Calculated properties

Within r2SCAN meta-GGA, MgTi6Pd12 (space group #148) is found to have a mean Mg Bader volume of 5.5 Å3, a mean Ti Bader volume of 10.4 Å3 and a mean Pd Bader volume of 18.5 Å3.
Within r2SCAN meta-GGA, ZrNbSi (space group #62) is found to have an average interband ε₂ between 800 and 2500 nm of 39.